First-principles data

NiSi [Pnma], free-standing 0.84 nm thick (001) film, 12 atomic layers, both faces Si-terminated and cut 0.59 Å above the next Ni layer by r2SCAN (remark: not checked against measurements) → formation energy per atom relative to the parent bulk crystal at 0 K 0.367 eV/atom, excess energy per unit nominal surface area at 0 K 2.06 J/m²
NiAl [#221], substrate-free layer, 0.2 nm thick, parallel to the (110) plane, 1 atomic layer by r2SCAN (remark: not checked against measurements) → formation energy per atom relative to the parent bulk crystal at 0 K 1.338 eV/atom, excess energy per unit nominal surface area at 0 K 1.85 J/m²
Mo [Im-3m], free-standing 1.1 nm thick (100) film, 7 atomic layers by PBEsol on rescaled r2SCAN geometries (remark: not checked against measurements) → formation energy per atom relative to the parent bulk crystal at 0 K 0.630 eV/atom, excess energy per unit nominal surface area at 0 K 3.61 J/m²
Al [#225], substrate-free layer, 0.69 nm thick, parallel to the (111) plane, 3 atomic layers by r2SCAN (remark: not checked against measurements) → formation energy per atom relative to the parent bulk crystal at 0 K 0.256 eV/atom, excess energy per unit nominal surface area at 0 K 0.89 J/m²